DFT results

| Formula | Symmetry | Functional | Theoretical minimum direct band gap [eV] | Crystal density [g/cm^3] | Formation energy ΔE_cp relative to the most competing phases [meV atom⁻¹] |
|---|---|---|---|---|---|
| Pd3TiO5 | P2/m | DFT-HSE06 | 0.96 | 7.09 | 38 |